Simulation summary

| Crystal | Case | Functional | Remark | Change in the interfacial barrier EC − EF on ferroelectric switching (P away from minus toward the electrode) [eV] |
|---|---|---|---|---|
| a shorted capacitor of polar (Pca21) Hf0.5Zr0.5O2 (001) between Mo(111) electrodes | 8 cation planes thick, ordered alloy, bcc Mo strained to fit the film, abrupt single-domain model, polarization counted from cubic fluorite | PBEsol with a finer k-mesh on r2SCAN+rVV10 geometries | the same calculation in r2SCAN+rVV10 missed its lab check; the electrode is strained by up to 6.3%; an electrode reconstructed; includes any change in the interface's bonding | -0.70 |